First-principles data

ordered InP0.6Sb0.4 (100) [Imm2], 8.6 Å slab / r2SCAN / E_vac − E_CBM 3.8 eV
Al3YN4 (010) [Cm], 8.2 Å slab / PBE / E_vac − E_CBM 2.4 eV